Simulation summary

HfO₂(-111) (monoclinic, fluorinated, F coverage 18.3 nm⁻²), O atom (bonded to C and Si; one of 2 alike) of intact adsorbed Si(OEt)4, areal coverage of 0.76 per square nanometer / HSE06 ΔSCF on r2SCAN+rVV10 geometries (remark: its lab check passed, but had no case like this; the surface is metastable, as it has a lower form; a bond of the surface opens) / O 1s core-level binding energy (CLBE, from the surface's pre-adsorption vacuum level, aligned to one measured peak) 539.21 eV / E_B(O 1s) − E_B(substrate O 1s) 1.27 eV
bare, unpassivated (-111) surface of the monoclinic polymorph of ZrO₂, surface O atom (bonded to Zr, and to Si of the adsorbate; 0.7 Å above the adsorbate-free surface's top heavy atom) beside the adsorbed product of the step SiCl3* → SiCl2* + Cl* (earlier: Si2Cl6 dissociates at its bond to SiCl3; SiCl3 = trichlorosilyl), areal coverage of 0.75 per square nanometer / r2SCAN ΔSCF on r2SCAN+rVV10 geometries (remark: its lab check passed, but had no case like this; the product may have lower forms) / O 1s core-level binding energy (CLBE, from the surface's pre-adsorption vacuum level, aligned to one measured peak) 535.35 eV / E_B(O 1s) − E_B(substrate O 1s) 0.20 eV / O 1s CLS in the initial-state approximation, relative to the substrate peak -0.62 eV / final-state contribution to the O 1s core-level shift relative to the substrate peak 0.82 eV
dried amorphous SiO2, with strained, exposed Si and 1.4 free OH per nm², O atom (bonded to C and Si; accepting an H bond from O; one of 3 alike) of intact adsorbed (3-aminopropyl)triethoxysilane, coverage 0.69 per nm² / PBEsol ΔSCF on r2SCAN+rVV10 geometries (remark: its lab check passed, but had no case like this; one small patch, and a learned potential made the glass; the surface is metastable, as it has a lower form) / O 1s core-level binding energy (CLBE, from the surface's pre-adsorption vacuum level, aligned to one measured peak) 538.24 eV / E_B(O 1s) − E_B(substrate O 1s) 0.06 eV
clean Al(111), O atom (bonded to C, and to Al of the surface) of intact adsorbed hexafluoroacetylacetone (enol), areal coverage of 0.91 per square nanometer / RPBE ΔSCF on r2SCAN+rVV10 geometries (remark: its lab check passed, but had no case like this) / O 1s BE (vs. E_F, one-point calibration to experiment) 531.51 eV
clean surface of Al₂O₃ in the amorphous phase, surface O atom (bonded to 3 Al; 3.2 Å below the adsorbate-free surface's top heavy atom) beside reacted EtOH (split into C2H5O (on Al) and H (on O)), areal coverage of 0.90 per square nanometer / HSE06 ΔSCF on r2SCAN+rVV10 geometries (remark: one small patch, and a learned potential made the glass; other products may be lower) / O 1s core-level binding energy (CLBE, from the surface's pre-adsorption vacuum level, aligned to one measured peak) 537.02 eV / E_B(O 1s) − E_B(substrate O 1s) 0.19 eV
ZnO(0001) (wurtzite, hydroxylated, 5.6 bridging OH/nm²), O atom (bonded to C, and to 2 Zn of the surface) of intact adsorbed hexafluoroacetylacetone (enol), areal coverage of 0.92 per square nanometer / r2SCAN ΔSCF on r2SCAN+rVV10 geometries (remark: its lab check passed, but had no case like this; the slab has an unscreened polarization field; the slab's own field lowers the top's lines by roughly 0.2 eV against the substrate's; a bond of the surface opens) / O 1s core-level binding energy (CLBE, from the surface's pre-adsorption vacuum level, aligned to one measured peak) 534.52 eV / E_B(O 1s) − E_B(substrate O 1s) 1.25 eV / O 1s CLS in the initial-state approximation, relative to the substrate peak 0.49 eV
TiN(001)/m-HfO₂(010)/TiN(001) (+7.5 O/nm²), added O atom (bonded to 4 Ti at 1.98 to 2.27 Å; 0.3 Å into the electrode from the electrode's outer plane) at interstitial O (0.3 Å into the electrode from the electrode's outer plane) in a stack / PBEsol ΔSCF on r2SCAN geometries (remark: atoms' shifts narrowly missed their lab check; one small model of the interface; includes a wider rearrangement of the stack; atoms move off their sites) / Fermi-level-referenced O 1s binding energy (calibrated with one measured line) 530.46 eV
hydroxylated anatase TiO2(001), with 4.7 terminal OH per nm², surface O atom (bonded to H and 2 Ti; 1.2 Å below the adsorbate-free surface's top heavy atom) beside intact adsorbed MoF6, coverage 0.78 per nm² / PBEsol ΔSCF on r2SCAN+rVV10 geometries (remark: its lab check passed, but had no case like this; the real surface's full reconstruction is left out; at best metastable, as a reacted form is lower) / O 1s core-level binding energy (CLBE, from the surface's pre-adsorption vacuum level, aligned to one measured peak) 537.10 eV / E_B(O 1s) − E_B(substrate O 1s) 1.41 eV
clean (0001) surface of hexagonal La₂O₃, O atom (bonded to C, and to 2 La of the surface) of intact adsorbed HCOOH, areal coverage of 0.83 per square nanometer / r2SCAN ΔSCF on r2SCAN+rVV10 geometries (remark: its lab check passed, but had no case like this; at best metastable, as a reacted form is lower; a bond of the surface opens; a little less sure, as it converged slowly) / O 1s core-level binding energy (CLBE, from the surface's pre-adsorption vacuum level, aligned to one measured peak) 535.16 eV
hydroxyl-terminated beta-Ga₂O₃ (010) surface carrying 5.8 OH/nm² at terminal sites and 5.8 OH/nm² at bridging sites, surface O atom (bonded to H and Ga, and to Al of the adsorbate; 0.2 Å below the adsorbate-free surface's top heavy atom; one of 2 alike) beside the adsorbed product of the step O-H* + AlMe2(OiPr) → O-AlMe(OiPr)* + CH4, areal coverage of 0.73 per square nanometer / PBEsol ΔSCF on r2SCAN+rVV10 geometries (remark: its lab check passed, but had no case like this; the product may have lower forms) / O 1s core-level binding energy (CLBE, from the surface's pre-adsorption vacuum level, aligned to one measured peak) 537.11 eV / E_B(O 1s) − E_B(substrate O 1s) 1.33 eV
amorphous InGaZnO4 with 6.9 OH per nm², surface O atom (bonded to Ga and In, and to Ta of the adsorbate; 0.4 Å below the adsorbate-free surface's top heavy atom) beside the adsorbed product of the step O-H* + Ta(NtBu)(NEt2)3 → O-Ta(NtBu)(NEt2)2* + HNEt2, coverage 0.86 per nm² / PBEsol ΔSCF on r2SCAN+rVV10 geometries (remark: its lab check passed, but had no case like this; one small patch, and a learned potential made the glass; the surface is metastable, as it has a lower form; the product may have lower forms) / O 1s core-level binding energy (CLBE, from the surface's pre-adsorption vacuum level, aligned to one measured peak) 534.98 eV / E_B(O 1s) − E_B(substrate O 1s) 0.33 eV
clean Ir(111), O atom (in C5H7O2; bonded to C, and to Ir of the surface; O-C 1.25 Å, O-surface Ir 2.14 Å) of the adsorbed product of the step Cu(acac)2 → Cu(acac)* + acac*, areal coverage of 0.98 per square nanometer / RPBE ΔSCF on r2SCAN+rVV10 geometries (remark: its lab check passed, but had no case like this; the product may have lower forms) / O 1s BE (vs. E_F, one-point calibration to experiment) 531.24 eV
clean Mo(110), O atom (bonded to C and Si) of intact adsorbed SiPh(OMe)3, areal coverage of 0.65 per square nanometer / PBEsol ΔSCF on r2SCAN+rVV10 geometries (remark: its lab check passed, but had no case like this; the hole is probably overscreened in this small cell; a charge-transfer final state, so the main line may lie higher) / O 1s BE (vs. E_F, one-point calibration to experiment) 533.19 eV
pristine bixbyite-type In₂O₃(111), surface O atom (bonded to 3 In, and to Hf of the adsorbate; 0.4 Å below the adsorbate-free surface's top heavy atom) beside intact adsorbed Hf(NMe2)4, areal coverage of 0.56 per square nanometer / HSE06 ΔSCF on r2SCAN+rVV10 geometries (remark: its lab check passed, but had no case like this) / O 1s core-level binding energy (CLBE, from the surface's pre-adsorption vacuum level, aligned to one measured peak) 535.09 eV / E_B(O 1s) − E_B(substrate O 1s) 0.18 eV
bare CoSi2(111), ending in a Si-Co-Si trilayer, O atom (bonded to 2 Si and Co of the surface) of reacted RuO4 (split into O3Ru (on Co and Si) and O (on Co and Si)), coverage 0.91 per nm² / r2SCAN ΔSCF on r2SCAN+rVV10 geometries (remark: its lab check passed, but had no case like this; other products may be lower) / O 1s BE (vs. E_F, one-point calibration to experiment) 530.64 eV
clean β-Si₃N₄(10-10) surface, O atom (in C2H3O2; bonded to C, and to Si of the surface; one of 2 alike) of reacted acetic acid (split into C2H3O2 (on Si) and H (on N)), areal coverage of 0.76 per square nanometer / PBEsol ΔSCF on r2SCAN+rVV10 geometries (remark: its lab check passed, but had no case like this; other products may be lower; less sure, as electrons probably drifted into a level that the hole pulls down) / O 1s core-level binding energy (CLBE, from the surface's pre-adsorption vacuum level, aligned to one measured peak) 540.26 eV
bare Si0.5Ge0.5(100), with buckled dimers (p(2×2)), O atom (bonded to 2 Si of the surface) of adsorbed atomic O, coverage 0.82 per nm² / PBEsol ΔSCF on r2SCAN+rVV10 geometries (remark: one random arrangement of the alloy; a bond of the surface opens) / O 1s core-level binding energy (CLBE, from the surface's pre-adsorption vacuum level, aligned to one measured peak) 536.09 eV
Si(110), with one H on each top Si atom, O atom (in HO4Ru; bonded to Ru, and to Si of the surface; O-Ru 1.99 Å, O-surface Si 1.63 Å) of reacted RuO4 (split into HO3Ru (with H from the slab, on Si) and O (on Si)), coverage 0.80 per nm² / HSE06 ΔSCF on r2SCAN+rVV10 geometries (remark: its lab check passed, but had no case like this; other products may be lower) / O 1s core-level binding energy (CLBE, from the surface's pre-adsorption vacuum level, aligned to one measured peak) 533.50 eV